Calculations on a shorted thin-film capacitor of wurtzite-structured Al0.67Sc0.33N(0001) with Ti-terminated TiN(111) as top and bottom electrodes (8 cation planes thick, ordered alloy with zigzag chains of the rarer cation, rock-salt TiN strained to fit the film, single domain, with 1/3 F added for each outermost cation at its top interface, polarized away from the top interface) with PBEsol on r2SCAN+rVV10 geometries (remark: not checked against measurements; the electrode is strained by up to 5.6%; an interface reacted; includes any change in the interface's reconstruction) yield an energy change from the stoichiometric interface (relative to F2 at 0 K, uncorrected) of -3.31 eV per F added.